When TaH3_ads → TaH2_ads + H_ads on silicon-terminated TaSi2(10-12) is calculated with RPBE//rev-vdW-DF2 (remark: the surface itself rearranges), the intrinsic activation energy of the surface step, from the adsorbed reactant is 0.15 eV.
We ran r2SCAN meta-GGA on an O atom (bonded to 1 Ga and 2 Zn; 3.67 Å from the defect) at interstitial H (charge -1; as a hydroxyl; nearest metals Zn at 2.4 Å, Zn at 2.5 Å, Zn at 2.6 Å, In at 3.1 Å and Ga at 3.3 Å) in amorphous InGaZnO4 of low density (5.24 g/cm³) (remark: not checked against measurements; a learned potential made the glass; metals trap two of the electrons, and in HSE06 such forms are almost never as stable as charge +1; includes a lasting rearrangement of the glass; without the cell's charged background, about 0.2 eV higher per unit of positive charge; with the core hole its sign may differ) and found that its initial-state O 1s core-level shift (CLS) from the mean O binding energy in the defect-free film is -0.49 eV and its change in the atom's initial-state O 1s binding energy on introducing the defect is -0.33 eV.
We ran r2SCAN meta-GGA on Nb on Ti's site at the I2 stacking fault on (0001) in Ti (space group P63/mmc) and found that its nearest-neighbor distance of Nb on the site nearest the fault plane is 2.903 Å, its nearest-neighbor distance of Nb far from the fault is 2.897 Å and its relaxation volume at a bulk-like site far from the fault plane is 1.2 Å^3.
We ran HSE06 ΔSCF on r2SCAN+rVV10 geometries on a C atom (in a molecule with no bond to the surface; bonded to H, O and 2 C) of intact adsorbed iPrOH on (101) face of alpha-cristobalite SiO2 with 2.4 O-bound trimethylsilyl groups and 2.4 OH groups per square nanometre (coverage 0.61 per nm²) (remark: its lab check passed, but had no case like this; one of several forms of this termination) and found that its binding energy Eb of the carbon 1s level with respect to the vacuum level of the surface without adsorbates (calibrated to one measured line) is 291.38 eV.